Relaxed structures from a DFT study of the reaction O-H* + Si2Cl6 → O-Si(SiCl3)Cl2* + HCl (first ligand exchange; SiCl3 = trichlorosilyl) on hydroxylated anatase TiO2(001), with 4.7 terminal OH per nm²

They can include metastable forms and reference structures, such as a clean host or a free molecule. Learned potentials proposed many of the starting structures, and made any amorphous part.

A slab (Cl5H11O78Si2Ti36), relaxed in r2SCAN+rVV10 with the first 63 atoms held:
132
Lattice="11.3252 0 0 0 11.3252 0 0 0 30" pbc="T T F"
H 8.209 0.358 6
H 1.219 0.565 6.51
H 5.074 3.08 6.616
O 7.602 0.597 6.709
H 11.316 2.146 6.725
O 0.296 0.587 6.818
O 3.492 0.589 6.821
H 3.692 1.567 6.768
H 7.426 2.144 6.76
O 11.254 3.138 6.788
O 4.137 3.077 6.883
O 7.269 3.125 6.881
O 0.017 5.879 7.621
O 3.733 5.895 7.627
O 7.56 5.909 7.598
O 11.28 9.149 7.622
O 3.805 9.166 7.598
O 7.571 9.197 7.658
Ti 11.31 4.165 8.206
Ti 3.755 10.856 8.22
Ti 7.536 10.867 8.233
Ti 3.772 4.221 8.28
Ti 7.527 4.213 8.252
Ti 11.322 10.812 8.269
Ti -0.001 7.499 8.414
Ti 3.772 7.538 8.405
Ti 7.549 7.511 8.417
O 9.453 11.131 8.65
O 5.666 11.151 8.643
O 1.91 3.917 8.657
O 9.411 4.004 8.693
O 5.644 4.198 8.778
O 5.663 7.532 8.775
O 9.434 7.519 8.785
O 1.884 7.566 8.78
O 1.871 10.9 8.752
O 3.765 3.738 10.233
O 7.541 3.722 10.218
O 11.323 3.737 10.187
O 7.551 11.246 10.197
O 11.315 11.25 10.237
O 3.781 11.277 10.204
O 3.774 7.502 10.328
O 7.546 7.479 10.333
O 11.324 7.494 10.337
Ti 1.874 3.714 10.639
Ti 9.431 3.734 10.633
Ti 5.655 11.305 10.639
Ti 9.438 11.298 10.65
Ti 5.659 3.75 10.664
Ti 1.887 7.501 10.727
Ti 5.658 7.518 10.728
Ti 9.437 7.51 10.728
Ti 1.89 11.271 10.658
O 1.876 1.839 11.058
O 5.665 1.846 11.06
O 9.434 1.844 11.06
O 1.883 5.615 11.093
O 5.657 5.632 11.125
O 9.435 5.617 11.103
O 1.894 9.389 11.119
O 5.66 9.404 11.093
O 9.427 9.398 11.096
O 5.645 11.299 12.625
O 9.441 11.285 12.612
O 1.884 3.729 12.672
O 5.657 3.73 12.688
O 9.428 3.725 12.68
O 1.881 7.509 12.675
O 5.668 7.522 12.699
O 9.425 7.508 12.697
O 1.888 11.293 12.656
Ti 1.885 9.415 13.04
Ti 5.656 9.417 13.03
Ti 9.436 9.405 13.03
Ti 5.647 1.841 13.108
Ti 9.434 1.835 13.082
Ti 1.887 1.86 13.105
Ti 1.881 5.611 13.101
Ti 5.655 5.589 13.114
Ti 9.441 5.578 13.119
O 3.771 9.428 13.43
O 11.32 9.412 13.43
O 7.546 9.471 13.428
O 0.002 1.83 13.511
O 7.548 1.844 13.518
O 3.782 5.641 13.529
O 11.312 5.618 13.546
O 3.763 1.838 13.551
O 7.54 5.649 13.555
O 9.446 1.461 14.983
O 5.672 1.596 15.039
O 1.896 5.964 15.008
O 1.884 9.367 14.99
O 5.662 9.421 14.978
O 9.429 9.414 14.981
O 1.856 1.686 15.085
O 5.648 5.711 15.129
O 9.427 5.722 15.112
Ti 3.771 9.416 15.349
Ti 7.545 9.44 15.338
Ti 11.319 9.384 15.349
Ti 3.777 1.428 15.545
Ti 7.555 1.416 15.483
Ti 11.321 1.383 15.479
Ti 0.011 6.045 15.532
Ti 7.55 6.029 15.512
Ti 3.773 6.071 15.501
O 7.541 7.705 16.012
O 3.812 7.747 16.103
O 11.287 7.744 16.127
O 0.022 11.037 16.122
O 3.75 11.042 16.138
O 7.54 11.052 16.139
O 7.742 2.534 16.848
O 11.008 2.517 16.899
O 3.841 2.458 16.956
H 7.589 3.491 17.001
H 0.091 4.04 17.019
O 0.262 5.022 16.957
O 3.449 5.001 16.963
H 3.779 3.448 17.052
H 10.099 2.506 17.24
O 7.529 5.17 17.175
H 2.533 5.036 17.287
Cl 5.894 8.821 18.606
Cl 9.218 8.813 18.594
Si 7.538 5.559 18.75
Si 7.556 7.843 19.282
Cl 9.206 4.736 19.59
Cl 5.873 4.773 19.617
Cl 7.566 7.932 21.315

A slab (Cl5H11O78Si2Ti36), relaxed in r2SCAN+rVV10 with the first 63 atoms held:
132
Lattice="11.3252 0 0 0 11.3252 0 0 0 30" pbc="T T F"
H 8.209 0.358 6
H 1.219 0.565 6.51
H 5.074 3.08 6.616
O 7.602 0.597 6.709
H 11.316 2.146 6.725
O 0.296 0.587 6.818
O 3.492 0.589 6.821
H 3.692 1.567 6.768
H 7.426 2.144 6.76
O 11.254 3.138 6.787
O 4.137 3.077 6.883
O 7.269 3.125 6.881
O 0.017 5.879 7.621
O 3.733 5.895 7.627
O 7.56 5.909 7.598
O 11.28 9.149 7.622
O 3.805 9.166 7.598
O 7.571 9.197 7.658
Ti 11.31 4.165 8.206
Ti 3.755 10.856 8.22
Ti 7.536 10.867 8.233
Ti 3.772 4.221 8.28
Ti 7.527 4.213 8.252
Ti 11.322 10.812 8.269
Ti -0.001 7.499 8.414
Ti 3.772 7.538 8.405
Ti 7.549 7.511 8.417
O 5.666 11.151 8.643
O 1.909 3.917 8.657
O 9.411 4.004 8.693
O 9.453 11.131 8.65
O 5.644 4.198 8.778
O 5.663 7.532 8.775
O 9.434 7.519 8.785
O 1.884 7.566 8.78
O 1.871 10.9 8.752
O 3.765 3.738 10.233
O 7.541 3.722 10.218
O 11.323 3.737 10.187
O 7.551 11.246 10.197
O 11.315 11.25 10.237
O 3.781 11.277 10.204
O 3.774 7.502 10.328
O 7.546 7.479 10.333
O 11.324 7.494 10.337
Ti 1.874 3.714 10.639
Ti 9.431 3.734 10.633
Ti 5.655 11.305 10.639
Ti 9.438 11.298 10.65
Ti 5.659 3.75 10.664
Ti 1.887 7.501 10.727
Ti 5.658 7.518 10.728
Ti 9.437 7.509 10.728
Ti 1.89 11.271 10.658
O 1.876 1.839 11.058
O 5.665 1.846 11.059
O 9.434 1.844 11.06
O 1.883 5.615 11.093
O 5.657 5.631 11.125
O 9.435 5.617 11.103
O 1.894 9.389 11.119
O 5.66 9.404 11.093
O 9.427 9.398 11.096
O 5.662 11.301 12.634
O 9.424 11.279 12.599
O 1.904 3.733 12.673
O 5.631 3.732 12.689
O 9.428 3.723 12.684
O 1.845 7.515 12.661
O 5.701 7.517 12.698
O 9.424 7.504 12.695
O 1.882 11.294 12.665
Ti 1.864 9.419 13.038
Ti 5.693 9.419 13.035
Ti 9.419 9.399 13.041
Ti 5.687 1.847 13.118
Ti 9.407 1.82 13.085
Ti 1.87 1.87 13.101
Ti 1.849 5.624 13.075
Ti 5.695 5.593 13.111
Ti 9.42 5.573 13.126
O 3.773 9.389 13.411
O 11.314 9.427 13.442
O 7.553 9.453 13.449
O 0.002 1.844 13.517
O 3.755 1.808 13.539
O 7.539 1.881 13.52
O 11.315 5.604 13.528
O 3.781 5.698 13.5
O 7.54 5.625 13.588
O 9.451 1.296 14.936
O 1.892 6.036 14.964
O 1.89 9.316 14.986
O 5.652 9.408 14.976
O 9.437 9.383 14.996
O 5.637 1.623 15.073
O 1.865 1.757 15.11
O 5.607 5.673 15.133
O 9.465 5.761 15.104
Ti 3.776 9.368 15.297
Ti 3.773 6.055 15.399
Ti 7.55 9.385 15.408
Ti 11.314 9.372 15.365
Ti 3.77 1.407 15.471
Ti 11.292 1.373 15.469
Ti 0.008 6.043 15.507
Ti 7.574 1.364 15.561
Ti 7.552 5.994 15.602
O 3.718 11.062 16.023
O 3.839 7.694 16.062
O 7.511 7.708 16.15
O 11.3 7.722 16.148
O 0.078 11.023 16.126
O 7.521 10.95 16.25
O 7.881 2.483 16.77
O 10.829 2.535 16.814
O 3.169 4.809 16.829
H 0.074 3.993 16.947
H 2.167 4.808 16.93
O 0.46 4.914 16.853
H 9.865 2.565 17.007
H 3.499 3.871 16.985
H 7.668 3.958 17.016
O 7.573 4.972 17.014
O 3.817 2.363 17.113
Si 3.856 1.773 18.639
Cl 5.487 0.584 18.88
Cl 2.155 0.698 18.983
Cl 5.476 4.777 19.576
Si 3.955 3.553 20.141
Cl 2.189 4.573 20.09
Cl 4.277 2.847 22.018
